DFT results

Crystal, Symmetry, Theory, Mean distance from the O site to its first shell of neighbours [Å]
BaSeO, Cc, DFT (PBEsol), 1.879